Calculated properties

crystal, space group, method, ε1 at 633 nm, imaginary part of the dielectric function at 633 nm
Mg3Pt4Ga4, #71, r²SCAN, -12, 14